Relaxed structures from a DFT study of the ligand transfer F* + B(CH3)3 → CH3* + BF(CH3)2, which hands CH3 to a top Si atom (originally bonded to 3 O and 1 F) on amorphous SiO2 with 4.1 F per nm²

They can include metastable forms and reference structures, such as a clean host or a free molecule. Learned potentials proposed many of the starting structures, and made any amorphous part.

A slab (BC3F6H15O54Si29), relaxed in r2SCAN+rVV10 with the first 43 atoms held:
108
Lattice="12.0481 0 0 -0.1842 12.0409 0 0 0 27.5" pbc="T T F"
H 6.495 8.504 6
H 1.397 2.37 6.221
H 5.891 4.253 6.189
H 11.44 11.547 6.235
O 0.269 11.591 6.618
O 0.771 2.226 6.933
O 8.161 3.645 7.092
H 10.633 4.226 7.212
Si 6.606 3.958 7.436
Si 6.571 8.685 7.449
Si 0.771 0.764 7.654
O 7.192 10.182 7.743
H 2.94 4.14 7.884
Si 9.444 3.98 8.027
O 5.941 2.668 8.148
O 7.549 7.546 8.092
O 5.076 8.57 8.086
O 2.237 0.405 8.21
O 6.488 5.182 8.481
O 9.145 0.083 8.704
O 11.695 0.874 8.784
O 9.067 5.368 8.81
O 3.884 10.753 8.875
O 9.703 2.679 8.951
Si 7.654 6.183 8.968
Si 7.948 10.878 9
Si 3.326 0.06 9.347
Si 10.2 1.178 9.301
Si 2.994 4.342 9.335
Si 4.285 9.267 9.312
Si 5.335 2.545 9.649
O 8.806 9.659 9.647
O 4.435 1.199 9.654
O 2.707 5.875 9.705
O 2.968 8.441 9.835
O 4.384 3.811 9.963
O 1.833 3.47 10.075
O 6.863 11.426 10.101
O 7.36 6.45 10.524
O 5.329 9.28 10.562
Si 2.962 7.071 10.73
O 2.308 11.819 10.685
O 6.532 2.605 10.753
O 10.304 1.104 10.918
Si 9.243 9.622 11.222
O 11.587 3.345 11.377
O 4.445 6.922 11.364
Si 1.153 3.302 11.524
O 8.937 3.233 11.629
O 9.23 8.065 11.607
O 10.685 10.267 11.562
Si 7.018 11.502 11.711
Si 10.342 2.447 11.846
O 1.756 7.089 11.81
Si 7.989 7.061 11.884
Si 5.262 8.242 11.854
Si 7.553 2.471 11.967
O 7.842 0.883 12.119
O 1.633 1.893 12.138
O 8.098 10.368 12.107
Si 2.117 0.351 12.16
O 1.551 4.546 12.482
O 6.705 7.857 12.479
O 5.613 11.335 12.481
O 11.456 6.133 12.707
O 0.7 11.508 12.731
Si 1.031 6.043 12.822
O 8.7 5.998 12.874
O 4.345 8.844 13.032
Si 11.352 10.737 12.976
O 3.439 0.304 13.099
O 10.463 2.079 13.407
O 7.032 2.931 13.425
H 4.862 4.651 13.411
Si 10.13 6.092 13.65
Si 4.673 11.862 13.708
O 10.26 11.585 13.821
O 11.645 9.407 13.85
H 4.16 6.083 14.123
C 4.892 5.281 14.303
O 1.484 6.401 14.326
H 5.864 5.776 14.374
Si 9.976 0.95 14.455
O 5.693 0.956 14.49
F 10.209 4.782 14.52
H 3.374 2.859 14.613
O 10.144 7.372 14.631
Si 4.186 9.114 14.61
Si 7 1.882 14.671
O 8.392 1.048 14.788
O 4.367 10.702 14.792
O 2.752 8.607 15.122
Si 11.077 8.593 15.123
F 5.311 8.378 15.422
Si 1.716 7.444 15.531
C 3.446 3.361 15.581
B 4.439 4.574 15.636
F 10.746 1.176 15.802
H 2.449 3.77 15.801
F 6.817 2.705 15.991
O 0.301 8.076 15.968
F 10.205 9.515 16.042
H 3.628 2.621 16.365
F 2.291 6.648 16.751
C 4.928 5.139 17.01
H 5.097 6.218 17.003
H 5.91 4.686 17.2
H 4.293 4.878 17.857

A slab (BC3F6H15O54Si29), relaxed in r2SCAN+rVV10 with the first 43 atoms held:
108
Lattice="12.0481 0 0 -0.1842 12.0409 0 0 0 27.5" pbc="T T F"
H 6.495 8.504 6
H 1.397 2.37 6.221
H 5.891 4.253 6.189
H 11.44 11.547 6.235
O 0.269 11.591 6.618
O 0.771 2.226 6.933
O 8.161 3.645 7.092
H 10.633 4.226 7.212
Si 6.606 3.958 7.436
Si 6.571 8.685 7.449
Si 0.771 0.764 7.654
O 7.192 10.182 7.743
H 2.94 4.14 7.884
Si 9.444 3.98 8.027
O 5.941 2.668 8.148
O 7.549 7.546 8.092
O 5.076 8.57 8.086
O 2.237 0.405 8.21
O 6.488 5.182 8.481
O 9.145 0.083 8.704
O 11.695 0.874 8.784
O 9.067 5.368 8.81
O 3.884 10.753 8.875
O 9.703 2.679 8.951
Si 7.654 6.183 8.968
Si 7.948 10.878 9
Si 3.326 0.06 9.347
Si 10.2 1.178 9.301
Si 2.994 4.342 9.335
Si 4.285 9.267 9.312
Si 5.335 2.545 9.649
O 8.806 9.659 9.647
O 4.435 1.199 9.654
O 2.707 5.875 9.705
O 2.968 8.441 9.835
O 4.384 3.811 9.963
O 1.833 3.47 10.075
O 6.863 11.426 10.101
O 7.36 6.45 10.524
O 5.329 9.28 10.562
Si 2.962 7.071 10.73
O 2.308 11.819 10.685
O 6.532 2.605 10.753
O 10.304 1.105 10.918
Si 9.243 9.622 11.222
O 11.586 3.348 11.374
O 4.444 6.923 11.366
Si 1.151 3.303 11.524
O 8.936 3.234 11.628
O 9.231 8.065 11.607
O 10.684 10.268 11.562
Si 7.018 11.502 11.711
Si 10.342 2.449 11.845
O 1.757 7.089 11.811
Si 7.99 7.061 11.883
Si 5.263 8.242 11.856
Si 7.553 2.471 11.967
O 7.842 0.883 12.12
O 1.629 1.893 12.136
O 8.097 10.368 12.108
Si 2.117 0.352 12.159
O 1.55 4.546 12.481
O 6.706 7.857 12.479
O 5.612 11.335 12.481
O 11.457 6.134 12.71
O 0.701 11.507 12.731
Si 1.031 6.043 12.823
O 8.701 5.997 12.874
O 4.35 8.842 13.038
Si 11.352 10.738 12.976
O 3.44 0.311 13.096
O 10.464 2.082 13.405
O 7.031 2.932 13.424
H 4.975 4.701 13.449
Si 10.129 6.092 13.651
Si 4.672 11.865 13.707
O 10.261 11.588 13.821
O 11.643 9.408 13.851
H 4.143 6.072 14.132
C 4.924 5.325 14.345
O 1.488 6.4 14.326
O 5.696 0.955 14.491
Si 9.978 0.953 14.454
H 3.331 2.946 14.539
F 10.207 4.783 14.522
H 5.856 5.881 14.465
O 10.142 7.374 14.632
Si 4.187 9.118 14.614
Si 7.001 1.884 14.67
O 8.394 1.052 14.788
O 4.359 10.707 14.791
O 2.754 8.605 15.126
Si 11.076 8.594 15.124
F 5.312 8.393 15.436
C 3.446 3.373 15.538
Si 1.717 7.443 15.532
B 4.44 4.583 15.646
F 10.749 1.18 15.8
H 2.459 3.743 15.85
F 6.817 2.709 15.989
O 0.301 8.077 15.966
F 10.204 9.514 16.044
H 3.683 2.575 16.248
F 2.286 6.646 16.754
C 4.9 5.109 17.044
H 5.039 6.192 17.076
H 5.896 4.68 17.218
H 4.27 4.801 17.879

A slab (BC3F6H15O54Si29), relaxed in r2SCAN+rVV10 with the first 43 atoms held:
108
Lattice="12.0481 0 0 -0.1842 12.0409 0 0 0 27.5" pbc="T T F"
H 6.495 8.504 6
H 1.397 2.37 6.221
H 5.891 4.253 6.189
H 11.44 11.547 6.235
O 0.269 11.591 6.618
O 0.771 2.226 6.933
O 8.161 3.645 7.092
H 10.633 4.226 7.212
Si 6.606 3.958 7.436
Si 6.571 8.685 7.449
Si 0.771 0.764 7.654
O 7.192 10.182 7.743
H 2.94 4.14 7.884
Si 9.444 3.98 8.027
O 5.941 2.668 8.148
O 7.549 7.546 8.092
O 5.076 8.57 8.086
O 2.237 0.405 8.21
O 6.488 5.182 8.481
O 9.145 0.083 8.704
O 11.695 0.874 8.784
O 9.067 5.368 8.81
O 3.884 10.753 8.875
O 9.703 2.679 8.951
Si 7.654 6.183 8.968
Si 7.948 10.878 9
Si 3.326 0.06 9.347
Si 10.2 1.178 9.301
Si 2.994 4.342 9.335
Si 4.285 9.267 9.312
Si 5.335 2.545 9.649
O 8.806 9.659 9.647
O 4.435 1.199 9.654
O 2.707 5.875 9.705
O 2.968 8.441 9.835
O 4.384 3.811 9.963
O 1.833 3.47 10.075
O 6.863 11.426 10.101
O 7.36 6.45 10.524
O 5.329 9.28 10.562
Si 2.962 7.071 10.73
O 2.308 11.819 10.685
O 6.532 2.605 10.753
O 10.305 1.105 10.918
Si 9.242 9.622 11.222
O 11.587 3.346 11.377
O 4.444 6.922 11.366
Si 1.153 3.302 11.524
O 8.937 3.234 11.628
O 9.229 8.065 11.608
O 10.684 10.267 11.563
Si 7.018 11.503 11.711
Si 10.342 2.448 11.846
O 1.754 7.089 11.808
Si 7.989 7.061 11.884
Si 5.262 8.242 11.854
Si 7.553 2.471 11.966
O 7.843 0.883 12.119
O 1.632 1.893 12.138
O 8.097 10.368 12.108
Si 2.117 0.351 12.159
O 1.551 4.546 12.482
O 6.704 7.856 12.48
O 5.613 11.337 12.481
O 11.457 6.133 12.711
O 0.699 11.508 12.73
Si 1.032 6.042 12.822
O 8.701 5.999 12.875
O 4.345 8.845 13.032
Si 11.351 10.738 12.977
O 3.438 0.305 13.099
O 10.462 2.08 13.407
O 7.033 2.932 13.424
H 4.899 4.648 13.457
Si 10.13 6.093 13.652
Si 4.673 11.864 13.708
O 10.259 11.586 13.822
O 11.645 9.408 13.852
H 4.159 6.067 14.153
C 4.909 5.284 14.345
O 1.491 6.401 14.324
H 5.869 5.8 14.419
O 5.691 0.959 14.49
Si 9.975 0.951 14.455
F 10.206 4.784 14.523
H 3.356 2.885 14.643
O 10.144 7.374 14.633
Si 4.19 9.116 14.611
Si 7 1.884 14.67
O 8.39 1.049 14.788
O 4.367 10.704 14.792
O 2.759 8.605 15.127
Si 11.08 8.593 15.125
F 5.32 8.383 15.419
Si 1.721 7.442 15.531
C 3.459 3.364 15.619
B 4.455 4.575 15.676
F 10.744 1.178 15.802
H 2.47 3.763 15.888
F 6.816 2.709 15.989
O 0.305 8.074 15.966
F 10.211 9.514 16.047
H 3.672 2.605 16.377
F 2.293 6.644 16.751
C 4.945 5.136 17.051
H 5.092 6.219 17.051
H 5.938 4.703 17.229
H 4.322 4.857 17.903

A slab (CF5H9O54Si29), relaxed in r2SCAN+rVV10 with the first 43 atoms held:
98
Lattice="12.0481 0 0 -0.1842 12.0409 0 0 0 27.5" pbc="T T F"
H 6.495 8.504 6
H 1.397 2.37 6.221
H 5.891 4.253 6.189
H 11.44 11.547 6.235
O 0.269 11.591 6.618
O 0.771 2.226 6.933
O 8.161 3.645 7.092
H 10.633 4.226 7.212
Si 6.606 3.958 7.436
Si 6.571 8.685 7.449
Si 0.771 0.764 7.654
O 7.192 10.182 7.743
H 2.94 4.14 7.884
Si 9.444 3.98 8.027
O 5.941 2.668 8.148
O 7.549 7.546 8.092
O 5.076 8.57 8.086
O 2.237 0.405 8.21
O 6.488 5.182 8.481
O 9.145 0.083 8.704
O 11.695 0.874 8.784
O 9.067 5.368 8.81
O 3.884 10.753 8.875
O 9.703 2.679 8.951
Si 7.654 6.183 8.968
Si 7.948 10.878 9
Si 3.326 0.06 9.347
Si 10.2 1.178 9.301
Si 2.994 4.342 9.335
Si 4.285 9.267 9.312
Si 5.335 2.545 9.649
O 8.806 9.659 9.647
O 4.435 1.199 9.654
O 2.707 5.875 9.705
O 2.968 8.441 9.835
O 4.384 3.811 9.963
O 1.833 3.47 10.075
O 6.863 11.426 10.101
O 7.36 6.45 10.524
O 5.329 9.28 10.562
Si 2.962 7.071 10.73
O 2.308 11.819 10.685
O 6.532 2.605 10.753
O 10.302 1.105 10.918
Si 9.239 9.623 11.225
O 11.587 3.343 11.38
O 4.442 6.919 11.376
Si 1.154 3.302 11.525
O 8.935 3.235 11.632
O 9.224 8.066 11.608
O 10.679 10.266 11.573
Si 7.018 11.508 11.71
Si 10.34 2.448 11.847
O 1.752 7.087 11.803
Si 7.989 7.058 11.886
Si 5.261 8.244 11.854
Si 7.55 2.475 11.969
O 7.842 0.887 12.123
O 1.637 1.893 12.138
O 8.091 10.369 12.108
Si 2.113 0.347 12.16
O 1.554 4.544 12.48
O 6.698 7.845 12.485
O 5.611 11.349 12.478
O 11.469 6.136 12.733
O 0.688 11.514 12.731
Si 1.047 6.045 12.836
O 8.708 5.994 12.87
O 4.339 8.861 13.019
Si 11.346 10.736 12.988
O 3.429 0.289 13.11
O 10.457 2.079 13.409
O 7.017 2.942 13.422
Si 10.132 6.099 13.658
Si 4.673 11.864 13.71
O 10.25 11.586 13.83
O 11.649 9.413 13.867
O 1.537 6.389 14.325
O 5.675 0.974 14.492
Si 9.962 0.953 14.455
F 10.201 4.794 14.538
O 10.125 7.388 14.627
Si 4.145 9.121 14.595
Si 6.986 1.898 14.674
O 8.377 1.062 14.788
O 4.396 10.699 14.798
Si 11.094 8.579 15.133
O 2.69 8.663 15.076
F 5.226 8.317 15.412
Si 1.761 7.412 15.573
F 10.727 1.184 15.806
F 6.802 2.724 15.991
O 0.3 8.019 15.965
F 10.236 9.502 16.07
H 3.525 6.217 16.762
C 2.509 6.541 16.994
H 1.923 5.66 17.258
H 2.555 7.193 17.867
